Within rev-vdW-DF2, the reaction Cu(cyclo[CH2CH2CHCHCH2CHCHCH])* → Cu* + cyclo[CH2CH2CHCHCH2CHCHCH]* on Al-terminated θ-CuAl2(001) (remark: the saddle has no imaginary mode on a rigid slab; the surface itself rearranges) is found to have a Cu-C distance in the transition state (breaking bond) of 2.56 Å, a net Bader charge on the adsorbate in the transition state of -2.69 e and a zero-point correction to the forward barrier of -0.01 eV.